transition-state theory on HSE06-D3(BJ)//r2SCAN+rVV10 gives the reaction CH3* + H* → CH4(g) (recombinative desorption) at the two atoms of the upper terrace's last dimer (Ge-CH3 and Ge-H) on rebonded SB step model of otherwise clean Si(001)-(2 × 1) (periodic surface cell, 4.73 nm²) (remark: r2SCAN+rVV10 missed its lab check on barriers; a higher saddle may lie on the way; other bonds change too; the steps were kept buckled, though a level form with spins is lower in some methods; the surface rearranged as it relaxed) a common logarithm of the reaction rate constant over the barrier (s⁻¹) at T = 400 °C of -2.7, a common logarithm of the reaction rate constant over the barrier (s⁻¹) at T = 600 °C of 1.0, a common logarithm of the reaction rate constant over the barrier (s⁻¹) at T = 800 °C of 3.4 and a common logarithm of the reaction rate constant over the barrier (s⁻¹) at T = 1000 °C of 5.0.

transition-state theory on r2SCAN+rVV10 predicts that the etch step (*O)2SiCl2 + HCl(g) + H2O(g) → (*O)SiCl3 + *OH + H2O(g) (HCl breaking the Si-O back bond, with H2O as the proton's relay; once the site has reacted with 1 HCl) on amorphous SiO<sub>2</sub> slab terminated with OH at an areal density of 4.1 nm⁻² (1.45 nm² slab cell, reaction at the Si with starting bonds of 1.60 and 1.61 Å to O and 2.02 and 2.04 Å to Cl, of which the 1.61 Å one is cleaved) (remark: this method missed its lab check on barriers; one patch of a glass that a learned potential made; one site of one small amorphous model; the products lie above the transition state; the surface is metastable, as it has a lower form) has a common logarithm of the rate coefficient in s⁻¹ for crossing the barrier from the adsorbed state at 25 °C of -5.6, a common logarithm of the rate coefficient in s⁻¹ for crossing the barrier from the adsorbed state at 250 °C of 1.8 and a common logarithm of the rate coefficient in s⁻¹ for crossing the barrier from the adsorbed state at 600 °C of 5.7.

transition-state theory on RPBE//r2SCAN+rVV10 gives the reaction CH3* + H* → CH4(g) (recombinative desorption) at two neighbouring atoms of a step's edge (Si-CH3 and Si-H) on 2×1-reconstructed Si(001) with unrebonded SB steps, otherwise H-terminated (periodic surface cell, 4.73 nm²) (remark: r2SCAN+rVV10 missed its lab check on barriers; a spin crossing wasn't calculated; a state with two lone dangling bonds may have a lower, spin-polarized form) a common logarithm of the reaction rate constant over the barrier (s⁻¹) at T = 400 °C of -7.9, a common logarithm of the reaction rate constant over the barrier (s⁻¹) at T = 600 °C of -3.1, a common logarithm of the reaction rate constant over the barrier (s⁻¹) at T = 800 °C of 0.0 and a common logarithm of the reaction rate constant over the barrier (s⁻¹) at T = 1000 °C of 2.0.